{"formula": "Cu3Lu2CsSe5", "sg": "Cmcm, #63", "xc": "r2SCAN", "calculated band gap [eV]": 1.53}
{"formula": "GaAgNi2", "sg": "P4/mmm, #123", "xc": "r2SCAN", "mean Bader charge (Ni) [e]": -0.09, "mean Bader charge (Ag) [e]": -0.24, "mean Bader charge (Ga) [e]": 0.42}
{"formula": "Tl3UTe4", "sg": "P2/c", "xc": "r2SCAN+rVV10", "electrons per atom (filled shells, Tl 6s)": 1.9, "band centre from the valence band top (filled shells, Tl 6s) [eV]": -4.67, "electrons per atom (filled shells, Tl 6p)": 1.1, "electrons per atom (filled shells, U 6d)": 2.7, "electrons per atom (filled shells, U 5f)": 2.9, "band centre from the valence band top (filled shells, U 5f) [eV]": -0.98}
{"formula": "C17H17NO2S", "sg": "P2_1, #4", "xc": "r2SCAN+rVV10", "electron density of states mass [m_e]": 5.7, "effective density of conduction states at 300 K [per cm³]": 3.4e+20, "distance to the next conduction band [eV]": 0.00, "hole mass [m_e]": 36, "hole density of states mass [m_e]": 15, "effective density of valence states at 300 K [per cm³]": 1.4e+21}
{"formula": "BiPt2", "sg": "C2/m, #12", "xc": "r2SCAN", "colour CIELAB (L*)": 83, "colour CIELAB (a*)": -2, "colour CIELAB (b*)": 6, "colour CIELAB (C*)": 6}
{"formula": "Ga3Rh2RuSc3", "sg": "P-62m, #189", "xc": "r2SCAN", "volume [Å³ per atom]": 16.5}
{"formula": "CaAgAuGa2", "sg": "Imm2", "xc": "r2SCAN", "mean Bader charge (Ca) [e]": 1.46, "mean Bader charge (Ag) [e]": -0.33, "mean Bader charge (Au) [e]": -1.10, "mean Bader charge (Ga) [e]": -0.01}
{"formula": "Ir2VTi3", "sg": "P-3m1, #164", "xc": "r2SCAN", "reflectance (450 nm) [%]": 59, "reflectance (550 nm) [%]": 60, "reflectance (633 nm) [%]": 60, "reflectance (650 nm) [%]": 59}
{"formula": "Ga4PdIr3La2", "sg": "P-4m2, #115", "xc": "r2SCAN", "unscreened plasma energy of free electrons [eV]": 3.80, "least unscreened plasma energy over polarisations [eV]": 2.70, "lowest plasmon [eV]": 13.38, "sunlight absorbed by an opaque piece [%]": 40, "daylight through a 10 nm film [%]": 24, "width of hyperbolic range [eV]": 0.00}
{"formula": "Nb3MnRh4", "sg": "Pmma", "xc": "r2SCAN", "states at the Fermi level per eV per atom of its element (Nb 4d)": 0.88, "states at the Fermi level per eV per atom of its element (Mn 3d)": 0.44, "states at the Fermi level per eV per atom of its element (Rh 4d)": 0.41}
{"formula": "Ca2Sr2P2O", "sg": "I4/mmm, #139", "xc": "r2SCAN shifted to the HSE06 gap", "refractive index at 589 nm (across c)": 2.90, "refractive index at 589 nm (along c)": 2.71}
{"formula": "MoBi2O6", "sg": "P4_2/mnm, #136", "xc": "r2SCAN", "mean Bader basin volume (Bi) [Å³]": 17.8, "mean Bader basin volume (Mo) [Å³]": 8.7, "mean Bader basin volume (O) [Å³]": 14.3}
{"formula": "Ir2GeSb", "sg": "Pmc2_1, #26", "xc": "r2SCAN", "interband ε2 (3 eV)": 14, "interband ε2 (5 eV)": 13}
{"formula": "URb2CsF6", "sg": "R3, #146", "xc": "r2SCAN+U", "distance to the next valence band of its spin [eV]": 0.00}
{"formula": "PaAc2RbS6", "sg": "R3, #146", "xc": "r2SCAN+rVV10", "energy of formation [eV per atom]": -2.10}
{"formula": "Ti5TaOs4", "sg": "P4/mmm", "case": "189Os Mössbauer spectrum", "xc": "r2SCAN", "mean isomer shift against a source of ¹⁸⁹Ir [mm/s]": -1.07}
{"formula": "Zn2NpO10P2", "sg": "C2/m, #12", "xc": "r2SCAN", "sizes of spin moments (with spin-orbit coupling, Np) [μB]": 0.79, "net spin moment (with spin-orbit coupling) [μB per formula unit]": 0.93}
{"formula": "Al5Sb3Te3", "sg": "Pmm2, #25", "xc": "r2SCAN+rVV10 shifted to the HSE06 gap", "calculated onset above band gap [eV]": 0.77, "onset of direct absorption at 10 per μm [eV]": 3.01, "direct absorption at 589 nm [per μm]": 0.47, "efficiency of an ideal solar cell 0.5 μm thick by direct absorption [%]": 12.6}
{"formula": "Zr6Pt7Ga16", "sg": "Fm-3m", "xc": "r2SCAN", "interband ε2 (3 eV)": 20, "interband ε2 (5 eV)": 13}
{"formula": "L12 AuAg3", "sg": "Pm-3m, #221", "xc": "r2SCAN", "elastic constant (C11) [GPa]": 137, "elastic constant (C12) [GPa]": 103, "elastic constant (C44) [GPa]": 42.9}
{"formula": "NaBS2", "sg": "R-3c, #167", "xc": "r2SCAN", "hole mass (in the ab plane) [m_e]": 0.62, "hole mass (along c) [m_e]": 3.1}
{"formula": "ReTb3O7", "sg": "Amm2, #38", "xc": "r2SCAN", "elastic constant (C11) [GPa]": 286, "elastic constant (C12) [GPa]": 128, "elastic constant (C13) [GPa]": 78.5, "elastic constant (C22) [GPa]": 314, "elastic constant (C23) [GPa]": 109, "elastic constant (C33) [GPa]": 161}
{"formula": "HgAg2GeS4", "sg": "Pc, #7", "xc": "r2SCAN", "electrons per atom (filled shells, Ge 4p)": 2.2, "electrons per atom (filled shells, S 3p)": 4.8, "band centre from the valence band top (filled shells, S 3p) [eV]": -2.99}
{"formula": "melilite-type FeBa2Ge2O7", "xc": "r2SCAN+U", "mean Bader basin volume (Ba) [Å³]": 25.2, "mean Bader basin volume (Fe) [Å³]": 12.9, "mean Bader basin volume (Ge) [Å³]": 8.4, "mean Bader basin volume (O) [Å³]": 16.9}